Calculated properties

Calculations on a gain peak (mostly the antisymmetric N-C stretch of CH2 bonded to C and N; the higher in wavenumber of 2 such) in the infrared difference spectrum (after less before, reacting groups only, field normal to the surface, 20 cm-1 line width) of the step O-H* + Hf(NEt2)4 → O-Hf(NEt2)3* + HNEt2 on α-cristobalite SiO2(101) with 4.9 single silanols per nm² (1.6 nm² cell) with r²SCAN+rVV10 (remark: not checked against measurements; the product may have lower forms) yield an infrared intensity gained (per cell, as that of one line of the same height) of 23 km/mol.

Calculations on an Al–F defect pair (AlSc–FO) in cubic Sc2O3 (space group Ia-3) (minimum-energy configuration at every charge state) with HSE06 (remark: not checked against measurements) yield a transition level above valence band (0/-1) of 5.40 eV, a pressure coefficient of the transition level's height above the valence band (0/-1) of 18 meV/GPa and a pressure coefficient of the transition level's depth below the conduction band (0/-1) of -10 meV/GPa.

Calculations on an O atom (neighbours In at 2.10 Å (which has 6 O), Zn at 2.11 Å (4 O), In at 2.12 Å (5 O), In at 2.23 Å (6 O)) in amorphous In-Ga-Zn oxide (In:Ga:Zn = 3:1:1) (defect-free, quenched sample 8, 1 eV broadening, energy scale calibrated to ZnO's measured peak) with r²SCAN with a full core hole (remark: such values missed their lab check; a learned potential made the glass) yield an onset of the O K-edge absorption (where the cross-section reaches 0.25 Mb) of 531.87 eV, a centroid of the O K-edge absorption (over 528 to 548 eV) of 538.08 eV, a peak energy of the O K-edge absorption (1st of 3 peaks) of 533.8 eV, a peak energy of the O K-edge absorption (2nd of 3 peaks) of 537.3 eV and a peak energy of the O K-edge absorption (3rd of 3 peaks) of 539.0 eV.

Calculations on a C atom (bonded to H, N and C; one of 2 alike) of intact adsorbed pyridine on fluorinated anatase TiO2(101) bearing F at 5.2 terminal and 5.2 bridging sites per nm² (coverage = 0.86/nm2) with HSE06 ΔSCF on r²SCAN+rVV10 geometries (remark: its lab check passed, but had no case like this) yield a core-level C 1s binding energy (from the vacuum level of the adsorbate-free surface, calibrated to one measured line) of 292.29 eV.

Calculations on the Mo-N bond-breaking reaction in wet etching of an oxidized molybdenum nitride surface (modeled as the cluster MoO2(OH)-NHMoO2OH) by aqueous HF2⁻ (extra explicit waters: 3, etchant: 1 M, path: new group binds to the metal first) with B3LYP-D4/C-PCM (remark: this method missed its lab check; another path, with a much lower barrier, may be taken instead; the metal has fewer neighbors than in many solids, so may react far more easily than its film; the metal may hold too few waters; ωB97M-V's barriers on metals are below measured ones; forms with a further bridge, which can be much lower, were left out) yield a Gibbs energy rise at 25 °C (between the two points that set ωB97M-V's barrier) of 20.9 kJ/mol.

With PBEsol on HSE06 geometries, we obtain for a Ru-for-Zr substitution (RuZr) in baddeleyite (ZrO2) (charge +1, spin 3/2, about C1 symmetry, nucleus: Ru with 6 O at 1.87 to 2.06 Å, part of the defect and with the most spin) a net spin on the atom (in its Voronoi cell) of 1.914 electrons.

Calculations on an Y-for-Si substitution (YSi) in 3C-SiC (charge state +1, 2 unpaired electrons, free-carrier scattering neglected) with r²SCAN + T-matrix and Boltzmann transport (remark: this method missed its lab check on dopants that give free carriers; the defect's scattering is probably a little low; leaves out scattering by the defect's spin or reorientation; may not be converged in the phonon mesh; rough, as it's largely extrapolated to long waves) yield a lattice thermal conductivity at 300 K (1e21 defects/cm³) of 50.7 W/(m K).

Calculations on the reaction Ti(CH3)Cl3* → Ti(CH2)Cl3* + H* on Al-terminated Al3Ti(110) precovered with 7.1 CH3 per nm² (cell cross-section 1.4 nm^2) with rev-vdW-DF2 (remark: this method missed its lab check on clean surfaces' barriers; the layer has a lower arrangement that the search missed; the layer rearranges into a higher form than its reference, and a lower one may exist; the search may have missed a lower arrangement of the layer; the layer is metastable; a lower path may have been missed) yield an energy of the transition state relative to the gas-phase reactant of 1.60 eV.

With HSE06 on r²SCAN geometries, we obtain for an In atom (bonded to 5 O; 3.01 Å from the defect) at an O vacancy with one H 2.3 Å away (charge -1; as H on metal; the missing O was bonded to 3 In and 1 Ga; the metals nearest to the vacant site are In at 1.9 Å, In at 1.9 Å, Ga at 2.1 Å, In at 2.6 Å and Ga at 3.6 Å) in amorphous InGaZnO4 (a-InGaZnO4) (remark: such values missed their lab check, which had only other elements; a learned potential made the glass; it may ionize in a larger cell; metals trap two of the electrons, and in HSE06 such forms are almost never as stable as charge +1) a quadrupole coupling C_Q of ¹¹⁵In of -192 MHz.

Calculations on an Ag-for-Ga substitution (AgGa) in wurtzite GaN (charge 0, spin 1, about Cs symmetry, nucleus: N with 3 Ga at 1.89 to 1.92 Å and 1 Ag at 2.13 Å, 3.49 Å from the atom with the most spin, mean of 2 alike) with r²SCAN on HSE06 geometries yield a quadrupole coupling eQVzz/h of ¹⁴N of -0.86 MHz and a net spin on the atom (in its Voronoi cell) of 0.184 electrons.

Calculations on an N vacancy with added H near the interface of Al2O3 on GaN(0001) (0.9 Å into the GaN from interface 2, the N face, (000-1), of GaN against Al2O3) with r2SCAN (remark: one site in one model; a metastable level in HSE06; the same calculation in HSE06 missed its lab check) yield a transition level above valence band of GaN (+1/0) of 1.82 eV.

Calculations on Ga on Mg's site next to a vacancy of Mg in MgO (space group Fm-3m) (charge 0, spin 1/2, about Cs symmetry, nucleus: Mg with 6 O at 2.01 to 2.23 Å, 2.23 Å from the atom with the most spin) with HSE06 (remark: HSE06, which gave the structure, may spread the hole too far; the isotropic part lacks core polarization) yield a principal ²⁵Mg hyperfine value (smallest in size) of 3.88 MHz, a principal ²⁵Mg hyperfine value (middle in size) of 6.36 MHz and a principal ²⁵Mg hyperfine value (largest in size) of 6.36 MHz.

With binary-encounter-Bethe (BEB) theory on G0W0 levels//ωB97X-D3(BJ), we obtain for gaseous BMe2(acac) (name: (acetylacetonato)dimethylborane) (remark: not checked against measurements) an electron-impact ionization rate coefficient (Maxwellian electrons, kT = 2 eV) of 4.8e-16 m³/s, an electron-impact ionization rate coefficient (Maxwellian electrons, kT = 3 eV) of 4.1e-15 m³/s, an electron-impact ionization rate coefficient (Maxwellian electrons, kT = 5 eV) of 2.8e-14 m³/s and an electron-impact ionization rate coefficient (Maxwellian electrons, kT = 10 eV) of 1.6e-13 m³/s.

Calculations on three-coordinate N bonded to three Ge atoms in place of a dangling-bond Ge near the GeO2/Ge(001) boundary (1.5 Å from interface 2 on the Ge side) with HSE06 (remark: one site in one model) yield a net spin moment (charge state 0) of 0.00 μB, a length of the N atom's shortest bond, to Ge (charge state 0) of 1.865 Å and an intrinsic atomic orbital (IAO) charge of the N atom (charge state 0) of -0.90 e.

With HSE06 on r²SCAN geometries, we obtain for an O atom (bonded to 1 In and 3 Zn; 3.47 Å from the defect) at interstitial H (charge +1; as a hydroxyl; nearest metals Zn at 2.2 Å, Zn at 2.4 Å, Zn at 2.5 Å, Zn at 2.6 Å and Zn at 3.0 Å) in In-Zn-O in the amorphous phase (In:Zn at. ratio 1:5) (remark: such values missed their lab check; a learned potential made the glass; includes a lasting rearrangement of the glass) a quadrupole coupling C_Q of ¹⁷O of 3.59 MHz.

With RPBE//rev-vdW-DF2, we obtain for TiCl4 on CH3-covered C54 TiSi2(111) (Si-terminated, initially 8.8 CH3/nm²) (cell cross-section 1.36 nm^2) (remark: may include a further rebuilding of the surface; a rough estimate, and no saddle; the path's top lies elsewhere) an energy to press the molecule through the layer, relative to the gas of 3.02 eV.